First-principles data

gas-phase ligand exchange Co(acac)2 + Si2H6 → CoH(acac) + CH3C(O)CHC(CH3)OSiH2SiH3, acac: acetylacetonate by ωB97X-D3(BJ) -> Co-H distance (new bond in the first product) 1.58 Å, Co-H Mayer bond order (new bond in the first product) 0.98, Hirshfeld charge on the Co in the first product 0.37 e, Si-O distance (new bond in the second product) 1.70 Å, Si-O Mayer bond order (new bond in the second product) 1.09, Hirshfeld charge on the Si at the reaction site in the second product 0.28 e